Compound  Symmetry  System  Theory  Remark  Result
SnTiNb2S8  C2  Li substituting for Sn, 1 in 4  vdW-DF3-opt2  -  N(E) within ~0.4 eV of EF 0.316 states/eV per atom
Pd5Pt2  C2/m  neutral palladium vacancy (next to 6 Pd and 6 Pt), 28-atom simulation cell  GGA-PBEsol  -  N(E) within ~0.4 eV of EF 1.585 states/eV per atom
(010) Co2NbB2 surface  Cmc2_1  14.2 Å thick film  r²SCAN  -  surface energy 3.28 J/m²
(010) CuAuSr2 surface  P2_1/m  8.9 Å thick film  HSE  doubtful: it includes the strain energy of another functional's geometry  surface energy 0.56 J/m²
ordered ZrS1.5Se0.5  Pmn2_1  sheet, 4 monolayers  HSEsol  -  calculated bandgap energy 1.33 eV
HfNb3CN2  Imm2  -  r2SCAN+rVV10  -  ΔEf -1.16 eV atom⁻¹
Li5AgO4  C2/m  -  HSE  -  unit-cell edge length a 4.668 Å; lattice constant b 9.486 Å; c lattice constant 4.660 Å; crystal density 3.408 g/cm³; ⟨dNN⟩ 1.951 Å; average distance from Ag to its 4 nearest neighbors 1.989 Å
(110) NiPt2Cs2Se4 surface  Fmmm  5.7 Å thick film  GGA-PBEsol  -  conduction band minimum below the vacuum level 3.69 eV
Lu3In5  Cmmm  -  GGA-PBEsol  -  ΔEf -0.41 eV atom⁻¹
CsZnInCl6  P312  neutral Cl vacancy, 27-atom cell  HSE  -  calculated largest spacing between adjacent energy levels near the Fermi level 2.372 eV; calculated energy gap between occupied and unoccupied states 1.401 eV; net μ_spin per cell 1 μB; max. atomic spin moment ms 0.416 μB
TaSnPtS6  P1  V substituting for Ta, 1 in 4  HSE  doubtful: the cells may differ in a second way, such as a distortion that only some of them made, so their differences needn't come from the stated change  N(E) within ~0.4 eV of EF 0.069 states/eV per atom
CrTi2Hf2N4  Cm  -  SevenNet-l3i5 (machine-learned potential)  -  Voigt–Reuss–Hill shear modulus 99.18 GPa; VRH Young's modulus 255.0 GPa; Γ-point frequency of the computational cell's topmost phonon branch 600.3 cm-1; excess enthalpy over a mechanical mixture of I4/m Ti4CrN4 and I4/m Hf4CrN4 22.92 meV per atom; VRH Poisson's ratio 0.286; polycrystalline P-wave velocity 6.027 km/s
TiZr2Se6  P-31m  sheet, 1 ML  r2SCAN+D3(BJ)  -  calculated bandgap energy 0.47 eV
CuHf6Te2  -  (10-10) film, about 13 Å thick, orientation given in the ordered crystal's axes, with zirconium in place of the outermost hafnium  HSE  -  magnetic moment per atom 0.22 μB per atom
(100) AlIn4P4Sb surface  I-4m2  6.3 Å thick film  MS0  -  N(E) within ~0.2 eV of EF 0.105 states/eV per atom
(001) VLuO4 surface  P2/c  5.1 Å thick film  HISS  -  conduction band minimum below the vacuum level 3.99 eV